Calculated properties

shorted MFM stack of RuAl(110)/o-Hf0.5Zr0.5O2(001) (Pca21)/RuAl(110), 8 cation planes thick, ordered alloy, CsCl-type RuAl strained to fit the film, abrupt single-domain model, polarization counted from cubic fluorite, with 1/2 O removed for each outermost cation at its top interface, polarized away from the top interface / spin-polarized r²SCAN+rVV10 on geometries relaxed without spin (remark: not checked against measurements; includes any change in the interface's reconstruction) / uncorrected oxygen removal energy at the stoichiometric interface with respect to O2 at 0 K 3.92 eV per O removed
short-circuited W(110)/ZrO2(001)/W(110) capacitor with a polar Pca2_1 film, 8 cation planes thick, bcc W strained to fit the film, abrupt single-domain model, polarization counted from cubic fluorite, with 1 O removed for each outermost cation at its top interface, polarized away from the top interface / spin-polarized r²SCAN+rVV10 on geometries relaxed without spin (remark: not checked against measurements; includes any change in the interface's reconstruction) / uncorrected oxygen removal energy at the stoichiometric interface with respect to O2 at 0 K 4.46 eV per O removed
zero-bias junction of FE Hf0.5Zr0.5O2(001) (Pca2_1) with O-terminated RuO2(100) on both sides, 8 cation planes thick, ordered alloy, rutile RuO2 strained to fit the film, abrupt single-domain model, polarization counted from cubic fluorite, with 1 O removed for each outermost cation at its top interface, polarized away from the top interface / spin-polarized r²SCAN+rVV10 on geometries relaxed without spin (remark: not checked against measurements; an electrode reconstructed; an energy is sensitive to spin; the reference film became distorted at an interface; includes any change in the interface's reconstruction) / uncorrected oxygen removal energy at the stoichiometric interface with respect to O2 at 0 K 2.89 eV per O removed
a shorted capacitor of polar (Pca21) HfO2 (001) between Ti-ended TiN(111) electrodes, 8 cation planes thick, rock-salt TiN strained to fit the film, abrupt single-domain model, polarization counted from cubic fluorite, with 1 O removed for each outermost cation at its top interface, polarized away from the top interface / PBEsol on r²SCAN+rVV10 geometries (remark: not checked against measurements; an energy is sensitive to spin; includes any change in the interface's reconstruction) / uncorrected oxygen removal energy at the stoichiometric interface with respect to O2 at 0 K 5.37 eV per O removed
short-circuited Mo(110)/ZrO2(001)/Mo(110) capacitor with a polar Pca2_1 film, 8 cation planes thick, bcc Mo strained to fit the film, abrupt single-domain model, polarization counted from cubic fluorite, with 1 O removed for each outermost cation at its top interface, polarized toward the top interface / PBEsol with a finer k-mesh on r²SCAN+rVV10 geometries (remark: not checked against measurements; an energy is sensitive to the k-mesh; includes any change in the interface's reconstruction) / uncorrected oxygen removal energy at the stoichiometric interface with respect to O2 at 0 K 4.48 eV per O removed